| Compound | Functional | Result |
|---|---|---|
| lone Pb ad-atom directly on TaC(100), with no layer in between | r2SCAN+rVV10 | nearest-neighbor C distance at the lowest-energy site 2.32 Å; zad − z_top(clean) at the lowest-energy site 2.22 Å; Bader partial charge at the energetically preferred site 0.02 e; adatom local spin magnetic moment, magnitude, by Hirshfeld analysis at the energetically most favorable site 0.00 μ_B |
| lone Ta ad-atom directly on TiC(100), with no layer in between | r2SCAN+rVV10 | distance to the closest C atom at the transition state for the easiest surface hop 1.85 Å; adatom height at the transition state of the easiest hop, relative to the clean surface's outermost atom 1.85 Å; Bader partial charge at the lowest-barrier hop's transition state 0.53 e; magnitude of the adatom's Hirshfeld spin moment at the transition state of the lowest-barrier hop 0.82 μ_B |